crystal; space group; system; method; remark; result
TaZn2; Fd-3m; on the lattice of HfZn2; r2SCAN+SOC; -; "N(EF) 0.462 states/eV per atom; arithmetic mean of the Voigt and Reuss shear moduli 74.75 GPa; Hill Young's modulus EH 180.8 GPa; C11 213.8 GPa; C12 48.69 GPa; C44 69.96 GPa"
monoclinic barium strontium titanium oxide (BaSrTi2O6); Pm; +2.4% equibiaxial strain in (001), other strain components zero; PBEsol; -; average electron effective mass 0.92 m0
V3Sb2Se3; P-62m; -1.2% uniaxial strain along [0001]; PBEsol; -; mean lateral strain ε_lat 0.259 %
rhombohedral MgO3Si; R32; uniaxial strain ε = -2.4% along [1-100]; PBE; -; mean lateral strain ε_lat 0.631 %
ZrTaCSi; R3m; -; PBE; -; volume per atom 15.1 Å^3/atom
rock-salt AsGa; Fm-3m; -; RPBE; -; "DOS near EF (about ±0.2 eV) 0.595 states/eV per atom; average Fermi velocity 9.015 10⁵ m/s"
hexagonal GeSi; P6_3/mmc; -; MS2; doubtful: it includes the strain energy of another functional's geometry; energy relative to the R-3m phase 439.9 meV/atom
hexagonal tungsten rhenium sulfide (WReS4); P-6m2; external pressure of 2 GPa; LDA; -; "DOS near EF (about ±0.2 eV) 0.566 states/eV per atom; highest spin magnetic moment among all atomic sites 0.000 μB"